{"compound": "Al2SbAs", "space_group": "P-4m2", "system": "Y on Al's site, an ordered alloy", "method": "r²SCAN+rVV10", "Bader charge of the Y atom (defect charge 0) [e]": 1.75}
{"compound": "the reaction WOCl4* → WOCl3* + Cl* on Si-terminated tetragonal WSi2(112) precovered with 4.8 CH3 per nm²", "system": "1.24 nm² cell", "method": "RPBE//rev-vdW-DF2", "remark": "the surface itself rearranges; the layer rearranges into a higher form than its reference, and a lower one may exist; DFT didn't follow the whole path", "energy of the transition state relative to the gas-phase reactant [eV]": 2.80}